Computed values

At the HSE06 level, rhombohedral Cs4CeTh3S8 [R-3m, #166] shows a calculated band gap of 0.00 eV.